DFT results

4H-SiC, Pt on the Si site (Pt(Si)), at the 2b Wyckoff position with 4 C nearest neighbours, average distance 1.89 Å / r²SCAN / distance from the Pt atom to its nearest neighbour, C (charge -2): 2.10 Å / displacement of the Pt atom from the lattice site (charge -2): 0.03 Å